cesium azide (CsN₃) (P4/mmm, #123)
functional: SevenNet-l3i5+D3(BJ) (machine-learned potential)
remark: without LO-TO splitting
ω_max(Γ): 2201 cm^-1
expt.: CsN3 (I4/mcm): highest zone-centre phonon = 2022 cm⁻¹ (azide antisymmetric stretch (nu3), infrared active)

Ba2YO3F (P4/nmm)
functional: AM05
theoretical electronic band gap: 3.5 eV

Au₄Ga₃ (I4/mmm, #139)
functional: HSE
theoretical electronic band gap: 0.0 eV

ordered Y₂In₁.₅Ga₀.₅Se (Pm, #6), +0.8% [010] uniaxial strain
functional: PET-OMat-S (machine-learned potential)
atomic volume: 25 Å³ per atom

PtScZn (I4mm, #107)
functional: GGA-PBEsol
atomic volume: 16 Å³ per atom

ZrAg5 (Cmmm)
functional: HSE
bulk modulus B: 94 GPa

Hf₃InTi₂ (Cmmm, #65)
functional: r²SCAN
a: 4.347 Å
b-axis lattice constant: 13.33 Å
cell parameter along the c axis: 4.219 Å
D_calc: 10.14 g/cm^3
mean distance to the closest neighbouring atom: 2.989 Å

MgNi2Al (Fm-3m)
functional: r²SCAN
atomic volume: 13 Å³ per atom